Calculations on CdSiN₂ [I4̄2d] (under 6 GPa) with M06-HF yield a calculated E_gap of 9.69 eV.